DFT results

Calculations on an Ag interstitial in monoclinic hafnia (N↑ − N↓ equivalent to 1 μB at q = 0 and 0 μB at q = -1) with r2SCAN + one-dimensional multiphonon theory with HSE06 coupling (remark: one charge is never the lowest (negative U); near or past the s-wave limit, so it only shows fast capture; such values missed their lab check badly, and real capture can be far faster) yield a direct NMP electron capture cross section, 300 K, charge state 0 of 3.9e-13 cm².